Calculated properties

With ωB97M-V/SMD//B3LYP-D4, we obtain for the aqueous oxidation of the Si-H bond of Si(OH)3-H by peracetic acid with HF (3 further explicit waters, etchant at 1 mol/L, its parts already together, multistep oxidation) (remark: this method missed its lab check; the change with temperature is unreliable) a Gibbs energy barrier at 80 °C (largest rise from the reactants or any minimum reached first) of 114.5 kJ/mol and a log10 of the Eyring rate per bond in s⁻¹ (80 °C, 1 mol/L of preassociated etchant) of -4.1.
With PBEsol on HSE06 geometries, we obtain for a nearest-neighbor Mg_{Ga}–In_{Ga} pair in beta-gallium sesquioxide (charge 0, spin 1/2, on the Ga site with 6 O at a mean 2.00 Å and the Ga site with 6 O at a mean 2.00 Å, about C1 symmetry, nucleus: O with 3 Ga at 1.84 to 1.96 Å, 3.05 Å from the atom with the most spin) an isotropic ¹⁷O hyperfine coupling a of -3.88 MHz, an axial ¹⁷O hyperfine coupling b (A∥ = a + 2b) of -7.12 MHz, a quadrupole coupling eQVzz/h of ¹⁷O of 4.26 MHz and a net spin on the atom (in its Voronoi cell) of 0.045 electrons.